Simulation summary

Calculations on CuCaAs in P6̄m2, no. 187 with PBEsol yield a density of states within about 0.2 eV of the Fermi level of 0.284 states/eV per atom, a mean Fermi velocity of 4.233 10⁵ m/s, a shear modulus (Hill average) of 42.85 GPa, a Young's modulus (Hill average) of 107.2 GPa, an elastic constant C11 of 167.9 GPa and an elastic constant C12 of 64.41 GPa. Calculations on the (112̄0) face of GaZn₂Sc₃ in P3̄m1, no. 164 (film thickness 7.0 Å) with PBEsol yield a density of states within about 0.2 eV of the Fermi level of 0.884 states/eV per atom. With r2SCAN+D3(BJ)+SOC, we obtain for the (110) face of Au₄RhY₅ in P4/mmm, no. 123 (film thickness 9.9 Å) (remark: doubtful) a density of states within about 0.2 eV of the Fermi level of 0.658 states/eV per atom. With r2SCAN, we obtain for the (010) surface of Zr2CoSi2 in C2/m (5.8 Å film) a density of states within about 0.2 eV of the Fermi level of 0.856 states/eV per atom. Calculations on the (010) face of TiMn₂Se₄ in Cm, no. 8 (film thickness 8.7 Å) with PBEsol yield a density of states within about 0.2 eV of the Fermi level of 0.514 states/eV per atom, a spin polarisation near the Fermi level of -13.57 % and a largest spin moment on one atom of 3.724 μB. With r2SCAN, we obtain for the (101) face of Ni₂CoV₃ in P4/mmm, no. 123 (film thickness 9.8 Å) a density of states within about 0.2 eV of the Fermi level of 1.185 states/eV per atom. With MS-B86bl, we obtain for a (111) surface slab of TaH₂ (about 10 Å thick, with nitrogen in place of the outermost hydrogen) a density of states within about 0.2 eV of the Fermi level of 0.414 states/eV per atom. With LDA, we obtain for the (110) face of Au₂La₃As₄ in C2/m, no. 12 (film thickness 7.9 Å) a density of states within about 0.2 eV of the Fermi level of 0.390 states/eV per atom.